Computed values

r2SCAN with a full core hole gives an O atom (neighbours Ga at 1.95 Å (which has 4 O), Ga at 2.00 Å (4 O), In at 2.07 Å (4 O), Zn at 2.11 Å (5 O); 2.44 Å from the defect) at an O vacancy (charge +2; the missing O was bonded to 2 In, 1 Ga and 1 Zn; nearest metals Zn at 2.0 Å, In at 2.4 Å, Ga at 2.6 Å, In at 2.8 Å and Zn at 3.2 Å) in a-InGaZnO4 model prepared by cooling at 3 K/ps (remark: such values missed their lab check; a learned potential made the glass) an O K-edge onset energy relative to that of the same atom in the defect-free cell of 0.62 eV and an E_centroid(with defect) − E_centroid(without defect) for the same atom's O K-edge absorption of -0.04 eV.